First-principles data

Task: estimate the r2SCAN with HSE06 band edges result for the Bi_Ga defect in indium gallium zinc oxide (ZnInGaO₄) (#160) (at the chemical-potential limit giving the lowest formation energy, Δμ(Bi) = 0 eV, Δμ(Ga) = -2.2 eV (elemental references)) (remark: not checked against measurements).
Answer: energy of formation for net charge +2 with the electron chemical potential at the VBM -1.00 eV, energy of formation for net charge +1 with the electron chemical potential at the VBM 0.01 eV, energy of formation for net charge 0 with the electron chemical potential at the VBM 1.53 eV and defect formation energy at mid-gap 1.53 eV